PBEsol ΔSCF on r2SCAN+rVV10 geometries gives a C atom (in C11H20O2; bonded to 3 H and C; one of 6 alike) of reacted 2,2,6,6-tetramethyl-3,5-heptanedione (enol) (turned into C12H23O2 (with CH3 from the slab, on Si)) on amorphous SiO2 surface with OSiMe3 and OH densities of 2.1 and 2.1 nm⁻², respectively (surface concentration Γ = 0.69 nm⁻²) (remark: not checked against measurements; one small patch, and a learned potential made the glass; the surface is metastable, as it has a lower form; other products may be lower) a core-level C 1s binding-energy shift (relative to C bonded to 3 H and C in gaseous Hthd, a mean over 6 such atoms) of -1.02 eV.